Calculated properties

| Formula | Symmetry | System | Functional | Remark | Result |
|---|---|---|---|---|---|
| ZrW2MoN4 | P2/m | -2% (001) biaxial strain | GGA-PBE | - | density of states within about 0.2 eV of the Fermi energy 0.403 states/eV per atom |
| Ca3In | Fm-3m | - | GGA-PBE | - | density of states within about 0.2 eV of the Fermi energy 0.697 states/eV per atom; mean Fermi velocity ⟨v_F⟩ 4.195 10⁵ m/s |
| MoPtS3Se | Pm | - | rVV10 | - | density of states within about 0.2 eV of the Fermi energy 0.592 states/eV per atom |
| WN | P6_3mc | at 8 gigapascals | r²SCAN | - | density of states within about 0.2 eV of the Fermi energy 0.643 states/eV per atom; mean Fermi velocity ⟨v_F⟩ 4.228 10⁵ m/s |
| CoPdNi2 | C2/m | under uniaxial strain of +2% in the [100] direction, other dimensions fixed | GGA-PBEsol | - | density of states within about 0.2 eV of the Fermi energy 1.202 states/eV per atom; mean Fermi velocity ⟨v_F⟩ 2.663 10⁵ m/s; electron spin polarization in an energy window around E_F -74.39 %; highest spin magnetic moment among all atomic sites 1.842 μ_B; total energy per atom referenced to zero strain 5.315 meV atom⁻¹; σ_uniaxial (tensile > 0) 7.212 GPa |
| SiC | Pmma | - | LAK | - | density of states within about 0.2 eV of the Fermi energy 0.188 states/eV per atom; mean Fermi velocity ⟨v_F⟩ 8.652 10⁵ m/s |
| B2 RuAl | Pm-3m | -1% [111] uniaxial strain | GGA-PBE | - | density of states within about 0.2 eV of the Fermi energy 0.807 states/eV per atom; mean Fermi velocity ⟨v_F⟩ 5.479 10⁵ m/s; total energy per atom referenced to zero strain 1.407 meV atom⁻¹; σ_uniaxial (tensile > 0) -3.286 GPa |
| Cu2NiSn | F-43m | - | RPBE | - | density of states within about 0.2 eV of the Fermi energy 0.369 states/eV per atom; mean Fermi velocity ⟨v_F⟩ 8.732 10⁵ m/s |
| TiF | Fm-3m | at 10 gigapascals | GGA-PBE | - | density of states within about 0.2 eV of the Fermi energy 1.006 states/eV per atom |
| Si3GeSn2 | Imm2 | +1.6% [001] uniaxial strain | LDA | - | density of states within about 0.2 eV of the Fermi energy 0.109 states/eV per atom; total energy per atom referenced to zero strain 1.776 meV atom⁻¹; σ_uniaxial (tensile > 0) 1.143 GPa |
| NaBiRu2O6 | P4mm | - | GGA-PBE | - | density of states within about 0.2 eV of the Fermi energy 0.529 states/eV per atom |
| SnGe | Pmma | - | PBE+D3(BJ) | doubtful | density of states within about 0.2 eV of the Fermi energy 0.099 states/eV per atom |
| NaZn2 | P6/mmm | at 4 gigapascals | PW91 | - | density of states within about 0.2 eV of the Fermi energy 0.292 states/eV per atom |
| δ-NbN | - | - | WC | - | density of states within about 0.2 eV of the Fermi energy 0.453 states/eV per atom; mean Fermi velocity ⟨v_F⟩ 8.704 10⁵ m/s |
| beta-tin-type InSb | I-4m2 | -1% biaxial strain in the (001) plane | r²SCAN+rVV10 | - | density of states within about 0.2 eV of the Fermi energy 0.378 states/eV per atom; mean Fermi velocity ⟨v_F⟩ 12.59 10⁵ m/s |
| PdTeSe | P3m1 | - | optB88-vdW | - | density of states within about 0.2 eV of the Fermi energy 0.459 states/eV per atom; mean Fermi velocity ⟨v_F⟩ 5.506 10⁵ m/s |
| MgAgB2 | P-6m2 | at 6 gigapascals | LDA | - | density of states within about 0.2 eV of the Fermi energy 0.290 states/eV per atom; mean Fermi velocity ⟨v_F⟩ 7.678 10⁵ m/s |
| TiRu2Al | P4/mmm | - | GGA-PBE | - | density of states within about 0.2 eV of the Fermi energy 0.618 states/eV per atom; mean Fermi velocity ⟨v_F⟩ 3.892 10⁵ m/s |
| HfTi4N5 | Immm | - | revTPSS | - | density of states within about 0.2 eV of the Fermi energy 0.407 states/eV per atom |
| bcc W | - | - | GGA-PBE | doubtful | density of states within about 0.2 eV of the Fermi energy 0.462 states/eV per atom |
| TaZrS3Te | P3m1 | keeping the TaMoS3Te lattice | r²SCAN+D3(BJ)-ATM | - | density of states within about 0.2 eV of the Fermi energy 0.777 states/eV per atom |
| WC-type TaAs | - | +3% biaxial strain parallel to (0001), zero out-of-plane strain | rSCAN | - | density of states within about 0.2 eV of the Fermi energy 0.159 states/eV per atom; mean Fermi velocity ⟨v_F⟩ 3.805 10⁵ m/s; total energy per atom referenced to zero strain 33.70 meV atom⁻¹; ⟨σ_∥⟩ (tension positive) 9.733 GPa |
| NaTl-type LiCd | Fd-3m | - | GGA-PBE | - | density of states within about 0.2 eV of the Fermi energy 0.338 states/eV per atom; mean Fermi velocity ⟨v_F⟩ 10.15 10⁵ m/s |
| RhCo | P3m1 | +1.2% (0001) biaxial strain | GGA-PBE | - | density of states within about 0.2 eV of the Fermi energy 1.308 states/eV per atom; mean Fermi velocity ⟨v_F⟩ 2.913 10⁵ m/s; electron spin polarization in an energy window around E_F -10.10 %; highest spin magnetic moment among all atomic sites 1.712 μ_B |